Calculated properties

According to r2SCAN, a neutral La vacancy in La2TiO5 [Pnma, No. 62] (site 4c at 0.14 0.25 0.56, La-rich) has a defect formation energy (no ionic relaxation) of 15.36 eV and a change in net magnetic moment of 1 Bohr magnetons.
According to r2SCAN, a neutral Y vacancy in Y2Si3O3N4 [P-421m, No. 113] (Y-rich) has a defect formation energy (no ionic relaxation) of 12.60 eV and a change in net magnetic moment of 3 Bohr magnetons.
According to r2SCAN, a neutral O vacancy in brownmillerite-type Sr2In2O5 (site 8c at 0.14 0.08 0.44, O-rich) has a defect formation energy (no ionic relaxation) of 4.05 eV and a change in net magnetic moment of 0.0 Bohr magnetons.
At the r2SCAN+rVV10 level, a neutral P vacancy in Nb2PS10 [P21212] (P-rich) (remark: ends as S on P's site beside a vacancy of S) shows a defect formation energy (no ionic relaxation) of 5.88 eV and a change in net magnetic moment of 1 Bohr magnetons.
According to r2SCAN, a neutral Ge vacancy in Cr3GeN [P-421m, No. 113] (Ge-rich) has a defect formation energy (no ionic relaxation) of 1.65 eV and a change in net magnetic moment of 0.0 Bohr magnetons.
According to r2SCAN, a neutral Ga vacancy in SrGa2O4 [P21/c] (site 4e at 0.35 0.14 0.57, Ga-rich) has a defect formation energy (no ionic relaxation) of 10.27 eV and a change in net magnetic moment of 1 Bohr magnetons.
At the r2SCAN level, a neutral Cu vacancy in Sr2CuO3 [Immm, No. 71] (Cu-rich) shows a defect formation energy (no ionic relaxation) of 3.43 eV and a change in net magnetic moment of 1 Bohr magnetons.
At the r2SCAN level, a neutral S vacancy in IrS2 [Pnma, No. 62] (site 4c at 0.49 0.25 0.72, S-rich) shows a defect formation energy (no ionic relaxation) of 2.54 eV and a change in net magnetic moment of 0.0 Bohr magnetons.
At the r2SCAN level, a neutral B vacancy in Nb3B4 [Immm] (site 4i at 0 0 0.44, B-rich) shows a defect formation energy (no ionic relaxation) of 1.54 eV and a change in net magnetic moment of 0.0 Bohr magnetons.
At the r2SCAN level, a neutral O vacancy in Ti4Ni2O [Fd-3m, No. 227] (O-rich) shows a defect formation energy (no ionic relaxation) of 6.35 eV and a change in net magnetic moment of 0.0 Bohr magnetons.
At the r2SCAN level, a neutral Ca vacancy in SrCa2Pd2Pt7 [R-3m, No. 166] (Ca-rich) shows a defect formation energy (no ionic relaxation) of 3.90 eV and a change in net magnetic moment of 0.0 Bohr magnetons.
According to r2SCAN, a neutral Zn vacancy in SrZnPF [P4/nmm] (Zn-rich) has a defect formation energy (no ionic relaxation) of 2.40 eV and a change in net magnetic moment of 0.0 Bohr magnetons.